Relaxed structures from a DFT study of Si on Al's site next to Si on Al's site in Al2O3 (R-3c)

They can include metastable forms, forms that only their symmetry keeps from distorting, and reference structures, such as a clean host or a free molecule. Many lattices were held, and may come from another functional. Learned potentials proposed many of the starting structures, and made any amorphous part.

A supercell with the defect (74 Al, 114 O and 2 Si atoms, charge +1, net moment 1 μB), relaxed in HSE06:
190
Lattice="4.7596 10.9917 -4.3321 7.1393 -9.6178 -4.3321 -11.8989 -1.374 -4.3321" pbc="T T T"
Al 0.007 -0.002 -11.069
Al 0.002 -2.753 -10.593
Al -2.379 1.38 -10.577
Al 2.382 1.375 -10.584
O -3.107 -2.871 -9.754
O 1.458 -0.006 -9.753
O 4.038 1.264 -9.751
O -3.108 2.864 -9.751
O 1.653 2.867 -9.754
O -3.102 5.39 -9.756
O -3.106 -5.391 -9.748
O -0.928 -4.113 -9.73
O 1.646 -2.853 -9.748
O -0.728 -1.272 -9.746
O 4.032 -1.258 -9.749
O -3.302 0 -9.749
O 6.219 -0.009 -9.744
O -0.735 1.246 -9.735
O -0.919 4.12 -9.749
Al -2.384 -1.375 -8.969
Al -4.762 -5.502 -8.907
Al 0.003 -5.495 -8.905
Al 2.381 -1.373 -8.911
Al 7.136 -1.386 -8.9
Al -4.754 2.749 -8.907
Al -0.002 2.742 -8.906
Al 4.757 2.751 -8.898
Al -2.38 6.864 -8.91
Al -4.757 -8.248 -8.403
Al -2.39 -4.138 -8.433
Al 2.375 -4.119 -8.432
Al -4.748 0.013 -8.418
Al 0.002 -0.001 -8.418
Al 4.759 -0.002 -8.423
Al 9.518 -0.001 -8.405
Al -2.379 4.109 -8.414
Al 2.381 4.124 -8.425
Al -4.756 8.244 -8.427
O -3.831 -9.618 -7.576
O -6.408 -8.357 -7.571
O -1.637 -8.356 -7.582
O -4.027 -6.76 -7.581
O 0.737 -6.754 -7.575
O -6.217 -5.496 -7.584
O -1.456 -5.491 -7.578
O 3.308 -5.502 -7.58
O 5.481 -4.265 -7.581
O -4.031 -4.241 -7.588
O 0.727 -4.23 -7.577
O -6.414 -2.643 -7.587
O 3.102 -2.639 -7.578
O 7.863 -2.646 -7.584
O -3.804 -1.428 -7.608
O 0.914 -1.374 -7.575
O 5.68 -1.381 -7.584
O 10.438 -1.376 -7.578
O -1.676 -0.175 -7.557
O -6.396 -0.122 -7.573
O 3.11 -0.115 -7.584
O 7.866 -0.118 -7.576
O -4.022 1.486 -7.583
O 0.756 1.487 -7.616
O 5.49 1.483 -7.581
O 10.249 1.484 -7.572
O -6.219 2.743 -7.579
O -1.449 2.738 -7.588
O 8.063 2.747 -7.574
O 3.308 2.752 -7.584
O -4.051 4.033 -7.616
O 0.733 4.019 -7.583
O 5.488 4.012 -7.576
O -6.418 5.611 -7.583
O -1.651 5.61 -7.585
O 3.109 5.616 -7.583
O -3.837 6.876 -7.588
O 0.927 6.888 -7.603
O -6.412 8.133 -7.587
O -1.653 8.136 -7.581
O -4.025 9.732 -7.586
O -1.672 -2.616 -7.541
Al -4.779 -2.772 -6.753
Al -7.14 -6.865 -6.732
Al -2.375 -6.874 -6.739
Al 2.359 -6.83 -6.698
Al 0.019 -2.753 -6.735
Al 4.757 -2.751 -6.745
Al 9.515 -2.754 -6.746
Al -7.132 1.365 -6.738
Al 2.386 1.376 -6.747
Al 7.135 1.372 -6.736
Al -4.762 5.504 -6.749
Al -0.002 5.5 -6.744
Al 4.76 5.494 -6.733
Al -2.38 9.624 -6.739
Al -2.379 1.386 -6.624
Si -2.388 -1.404 -6.352
Al -4.755 -5.508 -6.258
Al -0.01 -5.492 -6.255
Al -7.145 -1.382 -6.261
Al 2.388 -1.368 -6.262
Al 7.132 -1.381 -6.259
Al -9.501 2.748 -6.257
Al 4.761 2.748 -6.253
Al -4.77 2.765 -6.28
Al 0.017 2.754 -6.28
Al -2.383 6.878 -6.263
Al 2.382 6.859 -6.256
Al 2.363 -9.625 -6.229
Al 4.749 -5.474 -6.233
Al 7.14 6.87 -6.25
O -3.165 -0.091 -5.605
O -3.234 -2.705 -5.489
O -0.842 -1.458 -5.461
O -0.83 1.351 -5.508
O -3.136 2.733 -5.504
O 4.022 -9.733 -5.399
O 1.65 -8.123 -5.406
O 6.417 -8.136 -5.397
O -0.921 -6.864 -5.413
O 3.839 -6.859 -5.398
O -3.103 -5.597 -5.419
O 1.644 -5.594 -5.408
O 6.411 -5.615 -5.416
O -5.461 -4.006 -5.414
O -0.726 -3.997 -5.412
O 4.016 -4.002 -5.412
O -8.061 -2.754 -5.421
O 6.213 -2.758 -5.421
O 1.426 -2.722 -5.406
O -10.239 -1.484 -5.419
O -5.49 -1.516 -5.421
O 4.033 -1.486 -5.419
O -7.851 0.109 -5.412
O 1.66 0.106 -5.418
O 6.421 0.107 -5.407
O -10.43 1.374 -5.409
O -5.647 1.367 -5.4
O 3.843 1.372 -5.415
O -7.852 2.632 -5.412
O 1.666 2.637 -5.421
O 6.413 2.634 -5.414
O -5.498 4.247 -5.419
O -0.73 4.224 -5.405
O 4.031 4.235 -5.414
O -3.312 5.52 -5.419
O 1.454 5.494 -5.42
O 6.211 5.496 -5.418
O -0.73 6.753 -5.42
O 4.027 6.76 -5.416
O 1.647 8.349 -5.415
O 6.403 8.363 -5.427
O 3.833 9.617 -5.413
Al -2.374 -4.12 -4.577
Al 2.368 -4.111 -4.561
Al -9.502 0.003 -4.565
Al -4.73 -0.038 -4.621
Al 0.002 0.027 -4.614
Al 4.764 0 -4.577
Al -2.406 4.136 -4.621
Al 2.382 4.119 -4.576
Al 4.758 8.241 -4.571
Al 4.759 -8.243 -4.545
Al 2.38 -6.867 -4.067
Al -0.01 -2.761 -4.074
Al -4.78 -2.741 -4.083
Al 4.754 -2.75 -4.096
Al -7.117 1.372 -4.088
Al 2.383 1.376 -4.097
Al -0.004 5.482 -4.095
Al 4.761 5.493 -4.091
Si -2.379 1.386 -3.812
O 3.096 -2.854 -3.257
O -1.657 -2.847 -3.253
O -4.017 -1.252 -3.264
O 0.686 -1.245 -3.273
O 3.3 0 -3.251
O 3.105 -5.377 -3.245
O 0.917 -4.119 -3.247
O -6.181 0.005 -3.247
O -1.493 0.043 -3.18
O -3.981 1.284 -3.173
O 0.72 1.261 -3.248
O -1.659 2.8 -3.196
O 3.113 2.856 -3.244
O 0.922 4.113 -3.247
O 3.11 5.381 -3.247
Al -2.398 -1.402 -2.368
Al 2.372 -1.373 -2.416
Al 0.045 2.747 -2.369
Al 0.017 0 -1.898
